## IrSn2 (space group Fm-3m), (110) surface, 11.2 Å film
PET-OMAD-S (machine-learned potential) results
specific surface energy: 1.0 J m-2

## orthorhombic calcium dichloride(010) surface (space group #58), 16.2 Å slab
r²SCAN results
specific surface energy: 0.3 J m-2

## Ga5As4Sb(010) surface (space group #8), 6.2 Å slab
PBE results
specific surface energy: 0.6 J m-2

## CaCuP(11-20) surface (space group #194), 6.0 Å slab
PET-OMat-S (machine-learned potential) results
specific surface energy: 1.2 J m-2

## NaZnAs(100) surface (space group #129), 10.3 Å slab
PBEsol results
specific surface energy: 0.6 J m-2

## Ta2BP(11-20) surface (space group #166), 6.7 Å slab
SevenNet-l3i5 (machine-learned potential) results
specific surface energy: 2.0 J m-2

## elemental rhodium (Rh), (001) surface plane, 3.8 Å slab
PET-MAD-S 1.6 (machine-learned potential) results
specific surface energy: 2.7 J m-2

## alpha-cristobalite-like carbon dioxide(100) surface (space group #92), 8.2 Å slab
PET-OMat-S (machine-learned potential) results
specific surface energy: -0.7 J m-2

## 2H-aluminum monophosphide(11-20) surface, 15.5 Å slab
PBE results
specific surface energy: 0.8 J m-2

## fluorite-type cobalt disilicide(110) surface (space group #225), 9.5 Å slab
WC results
remark: doubtful: it includes the strain energy of another functional's geometry
specific surface energy: 1.9 J m-2

## Ba2Mn2OSe2F2 (space group I4/mmm), (100) surface, 8.5 Å film
CHGNet 0.3.0 (machine-learned potential) results
specific surface energy: 0.4 J m-2

## CoNiSi4(11-20) surface (space group #166), 7.6 Å slab
MACE-MPA-0 (machine-learned potential) results
specific surface energy: 1.4 J m-2

## rock-salt cadmium monoxide(110) surface, 10.1 Å slab
MACE-MPA-0 (machine-learned potential) results
specific surface energy: 1.1 J m-2
expt.: CdO (Fm-3m): mean surface energy = 0.5 J/m² (rough surface enthalpy from heat of dissolution of powder, heat of solution calorimetry)

## lanthanum yttriate (LaYO3) (space group #11), (010) surface plane, 3.8 Å slab
PBEsol results
specific surface energy: 1.0 J m-2

## CsCl-type LiAg (space group Pm-3m), (110) surface, 4.4 Å film
LDA results
remark: doubtful: it includes the strain energy of another functional's geometry
specific surface energy: 0.8 J m-2

## Au3In(100) surface (space group #59), 9.4 Å slab
PET-OMAD-S (machine-learned potential) results
specific surface energy: 0.8 J m-2

## CoNiAl2(110) surface (space group #123), 11.9 Å slab
r²SCAN results
specific surface energy: 2.0 J m-2

## TiNiGe (space group Pnma), (001) surface, 3.5 Å film
vdW-DF-C09 results
remark: doubtful: it includes the strain energy of another functional's geometry
specific surface energy: 2.5 J m-2

## hafnium titanate (HfTiO4) (space group #13), (001) surface plane, 7.6 Å slab
SevenNet-0 (machine-learned potential) results
specific surface energy: 1.1 J m-2

## V5S4(110) surface (space group #87), 6.3 Å slab
AM05 results
remark: doubtful: it includes the strain energy of another functional's geometry
specific surface energy: 1.1 J m-2

## LaTaN2O (space group Fmmm), (110) surface, 8.4 Å film
MACE-MPA-0 (machine-learned potential) results
specific surface energy: 1.1 J m-2

## indium monobismuthide (InBi) (space group #129), (100) surface plane, 14.9 Å slab
PBEsol results
remark: doubtful: it includes the strain energy of another functional's geometry
specific surface energy: 0.5 J m-2

## MnP-type NiSi (space group Pnma), (001) surface, 5.5 Å film
PBE results
specific surface energy: 2.0 J m-2

## bcc elemental iron(110) surface (space group #229), 11.9 Å slab
EAM (force field) results
specific surface energy: 1.7 J m-2
expt.: Fe (Im-3m): mean surface energy = 1.95 J/m²

## rhenium ditelluride (ReTe2) (space group #205), (110) surface plane, 4.6 Å slab
PBE results
remark: doubtful: it includes the strain energy of another functional's geometry
specific surface energy: 0.6 J m-2

## MgPb(100) surface (space group #51), 13.3 Å slab
PET-MAD-S 1.6 (machine-learned potential) results
remark: doubtful
specific surface energy: 0.3 J m-2

## ScAlN2(11-20) surface (space group #166), 7.6 Å slab
PBE results
specific surface energy: 2.6 J m-2

## HfZr3(0001) surface (space group #194), 10.2 Å slab
PBE results
remark: doubtful: it includes the strain energy of another functional's geometry
specific surface energy: 1.7 J m-2

## Co2Cu(110) surface (space group #139), 9.0 Å slab
PET-OMat-S (machine-learned potential) results
specific surface energy: 2.2 J m-2

## In5N2P3(11-20) surface (space group #160), 5.8 Å slab
PBEsol results
specific surface energy: 0.7 J m-2

## orthorhombic tridymite (silicon(IV) oxide) (space group #20), (110) surface plane, 4.4 Å slab
WC results
remark: doubtful: it includes the strain energy of another functional's geometry
specific surface energy: 0.6 J m-2
expt.: SiO2 (amorphous): mean surface energy = 0.26 J/m² (siloxane (Si-O-Si) surface)

## FeCoPtNi(110) surface (space group #99), 7.3 Å slab
r²SCAN results
remark: doubtful: it includes the strain energy of another functional's geometry
specific surface energy: 2.1 J m-2